DFT results

| compound | space group | functional | result |
|---|---|---|---|
| Sc3PtGa2 | P4/mmm | r²SCAN | unscreened Drude plasma energy 3.73 eV; lowest principal unscreened plasma frequency 3.16 eV; lowest plasmon frequency 13.81 eV; plasmonic figure of merit −ε′/ε″ at 633 nm 0.19; solar absorptivity of the opaque material 41 %; T_lum (film thickness 10 nm) 25 % |
| TaRuPd2 | P4/mmm | r²SCAN | unscreened Drude plasma energy 4.55 eV; lowest principal unscreened plasma frequency 3.96 eV; lowest plasmon frequency 9.45 eV; solar absorptivity of the opaque material 38 %; T_lum (film thickness 10 nm) 10 %; width of the photon-energy range with hyperbolic dispersion 0.00 eV |